DFT results

According to DD-PBE0 on HSE06 geometries, a La-on-Zr substitution in monoclinic zirconium dioxide (charge 0, spin 1/2, about C1 symmetry, nucleus: Zr with 7 O at 2.03 to 2.47 Å, 2.05 Å from the atom with the most spin) (remark: a lower, rearranged state exists) has a quadrupole interaction constant eQV_zz/h for zirconium-91 of 28.6 MHz and a net spin within the atom's Voronoi cell of -0.015 electrons.